compound; space group; theory; result
monoclinic C10H17NO3; P21; r2SCAN+rVV10; "Bader partial charge averaged over C sites 0.41 e; Bader partial charge averaged over H sites 0.04 e; Bader partial charge averaged over O sites -1.16 e; Bader partial charge averaged over N sites -1.24 e"
orthorhombic Ba2ZnS3; Pnma; r2SCAN+rVV10; "Bader partial charge averaged over Ba sites 1.47 e; Bader partial charge averaged over Zn sites 0.87 e; Bader partial charge averaged over S sites -1.27 e"
FrNb3O8; Cmcm; DFT-r2SCAN; "Bader partial charge averaged over Fr sites 0.92 e; Bader partial charge averaged over Nb sites 2.82 e; Bader partial charge averaged over O sites -1.17 e"
monoclinic Rb2HgZn2Se4; C2/m; r2SCAN+rVV10; "Bader partial charge averaged over Rb sites 0.80 e; Bader partial charge averaged over Hg sites 0.48 e; Bader partial charge averaged over Zn sites 0.80 e; Bader partial charge averaged over Se sites -0.92 e"